Computed values

transition-state theory on rev-vdW-DF2//r2SCAN+rVV10 predicts that the reaction H* + H* → H2(g) (recombinative desorption) at neighbouring atoms of two dimers in one row (Ge-H and Si-H) on otherwise adsorbate-free Ge(001)-(2×1) (periodic surface cell, 2.56 nm²) (remark: r2SCAN+rVV10 missed its lab check on barriers) has a decadic logarithm of the kinetic constant for passing over the barrier, k in s⁻¹, at 300 °C of 0.6, a decadic logarithm of the kinetic constant for passing over the barrier, k in s⁻¹, at 400 °C of 2.5 and a decadic logarithm of the kinetic constant for passing over the barrier, k in s⁻¹, at 500 °C of 3.9.

transition-state theory on HSE06-D3(BJ)//r2SCAN+rVV10 with a ωB97M-V cluster correction gives the reaction NH3(g) → NH2* + H* (dissociative adsorption) at the two atoms of one dimer (bare Si and bare Si) on Si(001) 2x1 (rest of the surface covered with Cl) (slab area 2.36 nm² per cell) (remark: r2SCAN+rVV10 missed its lab check on barriers) a log_10 k(400 °C) for barrier crossing by the adsorbed reactant (k in s⁻¹) of 4.4, a log_10 k(600 °C) for barrier crossing by the adsorbed reactant (k in s⁻¹) of 6.4, a log_10 k(800 °C) for barrier crossing by the adsorbed reactant (k in s⁻¹) of 7.6 and a log_10 k(1000 °C) for barrier crossing by the adsorbed reactant (k in s⁻¹) of 8.5.

transition-state theory on HSE06-D3(BJ)//r2SCAN+rVV10 predicts that the ligand transfer O* + TiF4 → O-TiF3* + F*, which hands F to a top Hf atom (originally bonded to 5 O) on bare amorphous HfO2 (1.19 nm² cell) (remark: not checked against measurements; a higher saddle may lie on the way; a ligand has nearly transferred in the adsorbed state; one patch of a glass that a learned potential made) has a base-10 logarithm of the forward rate constant in s⁻¹ at 150 °C, with the adsorbed state as the initial state of 1.6, a base-10 logarithm of the forward rate constant in s⁻¹ at 250 °C, with the adsorbed state as the initial state of 3.7 and a base-10 logarithm of the forward rate constant in s⁻¹ at 350 °C, with the adsorbed state as the initial state of 5.1.

transition-state theory on rev-vdW-DF2//r2SCAN+rVV10 gives the etch step (*CH2)(*O)2SiF + HF(g) + HF(g) → (*CH2)(*O)SiF2 + *OH + HF(g) (HF breaking the Si-O back bond, with a second HF as the proton's relay; CH2 in place of one of the site's O neighbours) on hydroxylated α-cristobalite SiO2(101) (4.9 OH/nm², single silanols) (supercell cross-section 1.63 nm²) (remark: r2SCAN+rVV10 missed its lab check on barriers; a higher saddle may lie on the way) a log10 of the forward rate constant (s⁻¹) at 25 °C, starting from the adsorbed reactant of -15.2, a log10 of the forward rate constant (s⁻¹) at 250 °C, starting from the adsorbed reactant of -3.6 and a log10 of the forward rate constant (s⁻¹) at 600 °C, starting from the adsorbed reactant of 2.5.

transition-state theory on r2SCAN+rVV10 gives the reaction H* + H* → H2(g) (recombinative desorption) at the two atoms of one dimer (Si-H and Si-H) on H-covered Si(001)-2×1, with one P atom just under the site (2.36 nm² cell) (remark: this method missed its lab check on barriers) a decadic logarithm of the kinetic constant for passing over the barrier, k in s⁻¹, at 400 °C of -2.4, a decadic logarithm of the kinetic constant for passing over the barrier, k in s⁻¹, at 600 °C of 1.4, a decadic logarithm of the kinetic constant for passing over the barrier, k in s⁻¹, at 800 °C of 3.8 and a decadic logarithm of the kinetic constant for passing over the barrier, k in s⁻¹, at 1000 °C of 5.4.

transition-state theory on r2SCAN+rVV10 gives the reaction MoCl5 → MoCl4* + Cl* (dissociative adsorption) on clean (111) surface of Au (periodic surface cell, 1.16 nm²) (remark: this method missed its lab check on barriers) a base-10 logarithm of the rate constant (s⁻¹) at 100 °C, with the adsorbed state as the initial state of 7.4, a base-10 logarithm of the rate constant (s⁻¹) at 200 °C, with the adsorbed state as the initial state of 8.5, a base-10 logarithm of the rate constant (s⁻¹) at 300 °C, with the adsorbed state as the initial state of 9.2 and a base-10 logarithm of the rate constant (s⁻¹) at 400 °C, with the adsorbed state as the initial state of 9.6.

transition-state theory on ωB97M-V//r2SCAN+rVV10 predicts that the reaction Be (adatom) + Al (top layer) → Be (top layer) + Al (adatom) (an adatom's exchange into the top layer) on clean AlN(11-20) (1.07 nm² cell) (remark: not checked against measurements) has a decadic logarithm of the kinetic constant for passing over the barrier, k in s⁻¹, at 1100 °C of 8.7, a decadic logarithm of the kinetic constant for passing over the barrier, k in s⁻¹, at 1350 °C of 9.4 and a decadic logarithm of the kinetic constant for passing over the barrier, k in s⁻¹, at 1600 °C of 9.9.

transition-state theory on RPBE//r2SCAN+rVV10 gives the etch step (*N)3Si(NH2) + HF(g) + HF(g) → (*N)2SiF(NH2) + *NH + HF(g) (HF breaking the Si-N back bond, with a second HF as the proton's relay) on amorphous Si3N4 with 4.3 NH2 and 4.3 NH per nm² (initial first coordination shell of one Si: four N neighbors at 1.73, 1.73, 1.79, 1.79 Å, in-plane cell area 1.16 nm²) (remark: r2SCAN+rVV10 missed its lab check on barriers; a higher saddle may lie on the way; its edge-sharing tetrahedra may be unusually reactive; one patch of a glass that a learned potential made; one site of one small amorphous model; the saddle may be that of another motion; the surface is metastable, as it has a lower form) a base-10 logarithm of the forward rate constant in s⁻¹ at 25 °C, with the adsorbed state as the initial state of 0.6, a base-10 logarithm of the forward rate constant in s⁻¹ at 250 °C, with the adsorbed state as the initial state of 5.7 and a base-10 logarithm of the forward rate constant in s⁻¹ at 600 °C, with the adsorbed state as the initial state of 8.4.

transition-state theory on rev-vdW-DF2//r2SCAN+rVV10 predicts that the reaction Si2H6(g) → Si2H5* + H* (dissociative adsorption) at the two atoms of one dimer (bare Si and bare Si) on clean Si(001)-(2×1) with one C atom in the nearest equivalent top-layer site not bonded to the reaction site (periodic surface cell, 2.36 nm²) (remark: r2SCAN+rVV10 missed its lab check on barriers) has a base-10 logarithm of the rate constant (s⁻¹) at 800 °C, with the adsorbed state as the initial state of 11.1 and a base-10 logarithm of the rate constant (s⁻¹) at 1000 °C, with the adsorbed state as the initial state of 11.3.

transition-state theory on RPBE//r2SCAN+rVV10 gives the reaction AsH3(g) → AsH2* + H* (dissociative adsorption) at the two atoms of one dimer (bare Si and bare Si) on clean Si(001)-(2×1) with one Sb atom in the nearest equivalent top-layer site not bonded to the reaction site (periodic surface cell, 2.36 nm²) (remark: r2SCAN+rVV10 missed its lab check on barriers) a base-10 logarithm of the rate constant (s⁻¹) at 800 °C, with the adsorbed state as the initial state of 10.6.

transition-state theory on r2SCAN+rVV10 gives the etch step *PtCl3 + *Cl → PtCl4(g) (the Pt is an adatom, and takes Cl from the terrace) on Pt(111) whose terrace holds 3.7 Cl atoms per nm² (1.07 nm^2 surface supercell) (remark: not checked against measurements; a higher saddle may lie on the way; its electronic state is in doubt; the products lie above the transition state) a decimal logarithm of the rate constant for surmounting the barrier (s⁻¹) at T = 25 °C of 4.1, a decimal logarithm of the rate constant for surmounting the barrier (s⁻¹) at T = 250 °C of 7.8 and a decimal logarithm of the rate constant for surmounting the barrier (s⁻¹) at T = 600 °C of 9.8.

transition-state theory on rev-vdW-DF2//r2SCAN+rVV10 predicts that the reaction H* + H* → H2(g) (recombinative desorption) at neighbouring atoms of two dimers in one row (Ge-H and Ge-H) on H-terminated Ge0.875Sn0.125(001)-(2×1), pseudomorphically strained to Ge (−1.9%) (periodic surface cell, 2.56 nm²) (remark: r2SCAN+rVV10 missed its lab check on barriers; one random arrangement of the alloy) has a decadic logarithm of the kinetic constant for passing over the barrier, k in s⁻¹, at 300 °C of 3.9, a decadic logarithm of the kinetic constant for passing over the barrier, k in s⁻¹, at 400 °C of 5.3 and a decadic logarithm of the kinetic constant for passing over the barrier, k in s⁻¹, at 500 °C of 6.4.